When a neutral Cu interstitial (Cuᵢ) in trigonal Zn₂KCsAs₂ (P3̄m1) (periodic cell with 24 atoms) is calculated with r2SCAN, the largest host-atom relaxation distance is 0.357 Å. When a neutral O interstitial (Oᵢ) in hexagonal ordered Li₃As₀.₅Sb₀.₅ (P6̄m2) (periodic cell with 24 atoms) is calculated with PBEsol, the largest host-atom relaxation distance is 1.070 Å. When a neutral B interstitial (Bᵢ) in rhombohedral In₄Y₃ (R3̄) (periodic cell with 28 atoms) is calculated with r2SCAN, the largest host-atom relaxation distance is 0.571 Å. When a neutral I interstitial in Sc7NiI12 (R-3) (40-atom cell) is calculated with r2SCAN, the largest host-atom relaxation distance is 1.183 Å. We ran r2SCAN on a neutral H interstitial (Hᵢ) in β-FeSO₄ (periodic cell with 48 atoms) and found that its largest host-atom relaxation distance is 0.231 Å. When a neutral Nb self-interstitial (Nbᵢ) in trigonal NbZnF₆ (P312) (periodic cell with 24 atoms) is calculated with r2SCAN, the largest host-atom relaxation distance is 0.330 Å. When a neutral vanadium self-interstitial in orthorhombic VCsSe₃ (C222₁) (periodic cell with 40 atoms) is calculated with r2SCAN, the largest host-atom relaxation distance is 1.034 Å. When a neutral Y self-interstitial (Yᵢ) in hexagonal Pd₂YSi (P6₃/mmc) (periodic cell with 32 atoms) is calculated with r2SCAN, the largest host-atom relaxation distance is 0.777 Å. When a neutral Li interstitial in KLaTi2O6 (P4/mmm) (40-atom cell) is calculated with r2SCAN, the largest host-atom relaxation distance is 0.349 Å. When a neutral Ba self-interstitial (Baᵢ) in rhombohedral NbBa₃NaO₆ (R3̄c) (periodic cell with 44 atoms) is calculated with r2SCAN, the largest host-atom relaxation distance is 0.876 Å. When a neutral Xe interstitial in HfMoO4 (I41/amd) (24-atom cell) is calculated with r2SCAN (remark: doubtful), the largest host-atom relaxation distance is 2.402 Å. We ran r2SCAN on a neutral H interstitial (Hᵢ) in tetragonal ZnCu₂Pd₉ (P4/mmm) (periodic cell with 48 atoms) and found that its largest host-atom relaxation distance is 0.026 Å. We ran HSE06 on a neutral Zn self-interstitial (Znᵢ) in monoclinic Zn₄Mg₂S₃Se₃ (Pm) (periodic cell with 24 atoms) and found that its largest host-atom relaxation distance is 0.399 Å. We ran r2SCAN on a neutral S self-interstitial (Sᵢ) in triclinic Zr₃S (P1) (periodic cell with 32 atoms) and found that its largest host-atom relaxation distance is 0.886 Å. We ran r2SCAN on a neutral Al self-interstitial (Alᵢ) in trigonal AlFeF₆ (P3̄1c) (periodic cell with 48 atoms) and found that its largest host-atom relaxation distance is 0.314 Å. When a neutral Cd self-interstitial (Cdᵢ) in hexagonal CdCsBr₃ (periodic cell with 30 atoms) is calculated with r2SCAN, the largest host-atom relaxation distance is 2.325 Å. We ran r2SCAN on a neutral O interstitial in AlZrTaO6 (P42nm) (36-atom cell) and found that its largest host-atom relaxation distance is 1.000 Å. We ran r2SCAN on a neutral Xe interstitial (Xeᵢ) in monoclinic LaHS₂ (P2₁/m) (periodic cell with 32 atoms) and found that its largest host-atom relaxation distance is 2.617 Å. When a neutral C interstitial in Mo3Ni2N (P4132) (24-atom cell) is calculated with r2SCAN, the largest host-atom relaxation distance is 0.370 Å. When a neutral Pt self-interstitial (Ptᵢ) in tetragonal Pt₃RhSr₂Si₄ (P4̄m2) (periodic cell with 30 atoms) is calculated with r2SCAN (remark: doubtful: the result may have an error that comes from the set-up or the analysis), the largest host-atom relaxation distance is 1.897 Å. We ran r2SCAN on a neutral Zr antisite on the Au site (ZrAu) in tetragonal AgAuZr₂ (P4mm) (periodic cell with 32 atoms) and found that its largest host-atom relaxation distance is 0.100 Å. When a neutral He interstitial (Heᵢ) in trigonal MoW₃Se₂Te₆ (P3m1) (periodic cell with 36 atoms) is calculated with r²SCAN+rVV10, the largest host-atom relaxation distance is 0.251 Å. We ran r2SCAN on a neutral N interstitial (Nᵢ) in tetragonal MnNb₈ (I4/mmm) (periodic cell with 27 atoms) and found that its largest host-atom relaxation distance is 0.313 Å. When a neutral H interstitial (Hᵢ) in tetragonal Pd₇YSi₂ (I4/mmm) (periodic cell with 30 atoms) is calculated with r2SCAN, the largest host-atom relaxation distance is 0.087 Å.